Q: What does DFT (r2SCAN) give for GaHf₂Zn₃ (No. 25)?
A: The formation energy from the elements is -0.37 eV atom⁻¹.

Task: estimate the DFT (r2SCAN) result for FeNi4Rh (P6/mmm).
Answer: formation energy from the elements -0.02 eV atom⁻¹

Task: estimate the DFT (r2SCAN) result for As₂Bi₃Sc₆Te (No. 12).
Answer: formation energy from the elements -1.16 eV atom⁻¹

Task: estimate the r²SCAN+rVV10 result for ClCs₂I₅Ta (No. 107).
Answer: formation energy from the elements -1.28 eV atom⁻¹

Task: estimate the r²SCAN+U result for K₃NiO₉Os₂ (No. 164).
Answer: formation energy from the elements -1.50 eV atom⁻¹

Task: estimate the r²SCAN+rVV10 result for simple cubic Bi.
Answer: formation energy from the elements 0.05 eV atom⁻¹

Q: What does DFT (r2SCAN) give for Ca8MgAu2 (C2/m)?
A: The formation energy from the elements is -0.34 eV atom⁻¹.

Q: What does DFT (r2SCAN) give for KLiS₃Ti (No. 15)?
A: The formation energy from the elements is -1.58 eV atom⁻¹.

Q: What does DFT (r2SCAN) give for Cr₂MnRh₆ (No. 12)?
A: The formation energy from the elements is -0.18 eV atom⁻¹.

Q: What does r²SCAN+U give for FeNi₂O₆Rh (No. 146)?
A: The formation energy from the elements is -1.18 eV atom⁻¹.

Q: What does DFT (r2SCAN) give for H₆Rh₃Y (No. 155)?
A: The formation energy from the elements is -0.35 eV atom⁻¹.

Q: What does r²SCAN+rVV10 give for Rb₃S₆TiU₂ (No. 12)?
A: The formation energy from the elements is -1.69 eV atom⁻¹.

Q: What does DFT (r2SCAN) give for Ba₇CoCu₇O₂₄Sr (No. 160)?
A: The formation energy from the elements is -1.52 eV atom⁻¹.

Task: estimate the DFT (r2SCAN) result for TcIr (P-6m2).
Answer: formation energy from the elements -0.23 eV atom⁻¹

Q: What does DFT (r2SCAN) give for Ce2NiCrS5 (Cmc21)?
A: The formation energy from the elements is -1.63 eV atom⁻¹.

Task: estimate the DFT (r2SCAN) result for K2OsO4 (C2/m).
Answer: formation energy from the elements -1.51 eV atom⁻¹